compound  space group  functional  remark  E_f [eV/atom]
TiPS  #129  DFT-PBEsol  -  -1.13
In4PdNiCa2  #38  DFT-r2SCAN  -  -0.58
Ru3NbTa  #63  PET-MAD-S 1.6 (machine-learned potential)  -  -0.30
Ti2V2GeSi  P4mm  DFT-HSE06  -  -0.74
Sn2O3 (ditin trioxide)  #14  r²SCAN+rVV10  -  -1.64
PdV  #51  DFT-PBEsol  -  -0.20
ZnGaAg2Sr  #44  PET-OMAD-S (machine-learned potential)  doubtful: it relaxed to a cell whose proportions differ from the given one's by over 8%  -0.24
Al2MgB6  #191  rSCAN  -  -0.16
MgBaCO3F2  #176  DFT-PBEsol  -  -2.79
AuAgSn4  P2/m  DFT-r2SCAN  -  0.05
YNbO4 (yttrium orthoniobate)  #12  DFT-PBEsol  -  -3.15
CaZr2Pd2  I4/mmm  DFT-r2SCAN  -  -0.43
InNaFr2F6  #225  LDA+SOC  -  -2.90
AgGaTeS  I212121  PET-OMAD-S+D3(BJ) (machine-learned potential)  -  -0.32
In2AlMgSr2  #8  MACE-MPA-0 (machine-learned potential)  -  -0.34
In3Ru6TaZr2  #65  DFT-r2SCAN  -  -0.44